{"compound": "gaseous TaCl2", "system": "name: tantalum dichloride", "method": "ωB97M-V//ωB97X-D3(BJ)", "remark": "a ground state's spin is unsure", "weight of Ta-centered 6s orbitals in the relaxed anion's excess-electron orbital [%]": 63, "weight of Ta-centered 5d orbitals in the relaxed anion's excess-electron orbital [%]": 34, "root-mean-square (RMS) radius of the orbital occupied by the extra electron in the geometry-optimized anion [angstrom]": 2.1}
{"compound": "bare monoclinic ZrO2(-111)", "system": "C atom (bonded to 3 H and C; one of 2 alike) of intact adsorbed iPrOH, coverage 0.75 per nm²", "method": "r2SCAN on r2SCAN+rVV10 geometries", "Bader atomic charge q(C) in the electronic ground state [e]": 0.01, "final-state Bader charge of C, including the core-hole charge [e]": -1.10, "increase in the adsorbate's Bader electron population with the core hole (an overestimate of the charge transfer)": 0.10, "CLS_max − CLS_min for C 1s over like atoms (initial state) [eV]": 0.12}